First-principles data

Q: What does HSE06 on r²SCAN geometries give for a Ga atom (bonded to 5 O; to 4 O without the defect; 3.37 Å from the defect) at interstitial H (charge -1; as a hydroxyl; nearest metals Zn at 2.4 Å, Zn at 2.4 Å, Zn at 2.5 Å, In at 2.7 Å and Ga at 2.8 Å) in am-InGaZnO4 (remark: such values missed their lab check; a learned potential made the glass; metals trap two of the electrons, and in HSE06 such forms are almost never as stable as charge +1; includes a lasting rearrangement of the glass)?
A: The ⁷¹Ga quadrupolar coupling constant C_Q is 21.7 MHz.